DFT results

oxygen vacancy (V_O) close to the interface between amorphous La2O3 and amorphous SiO2 (1.2 Å into the amorphous SiO2 from interface 1, total charge 0, reaction: Si-Si + H2O → Si-OH + H-Si) was studied in hybrid DFT (HSE06) (remark: one path at one site in one model; not checked against measurements), where its final-state energy on the reaction path, measured from the unreacted neutral site and isolated H2O equals -1.48 eV.
V_O near the interfaces of SiO2 on polar-terminated Al0.25Ga0.75N (3.0 Å into the amorphous SiO2 from interface 1, the metal face, (0001), of Al0.25Ga0.75N against SiO2, total charge 0, reaction: Si-Si + H2O → Si-OH + H-Si) was studied in HISS (remark: one path at one site in one model; may include a change elsewhere in the stack; not checked against measurements), where its final-state energy on the reaction path, measured from the unreacted neutral site and isolated H2O equals -0.72 eV.